We ran vdW-DF2 on SnZnSe2 (#160) (at 4 GPa) and found that its atomic volume is 28 Å³ per atom.